{"formula": "silver bismuth cadmium selenide AgBiCdSe3", "sg": "Cmcm, #63", "xc": "DFT-HSE06", "computed E_g (direct) [eV]": 0.42}
{"formula": "indium aluminum tin chloride InAlSnCl6", "sg": "Pna21, #33", "xc": "DFT-r2SCAN", "computed E_g (direct) [eV]": 3.86, "computed band gap with SOC [eV]": 3.79}
{"formula": "RbMnTiO4", "sg": "P21/m", "xc": "r2SCAN+U+rVV10", "computed E_g (direct) [eV]": 1.58}
{"formula": "NaMnF4", "sg": "P21/c", "xc": "DFT-HSE06", "computed E_g (direct) [eV]": 3.95}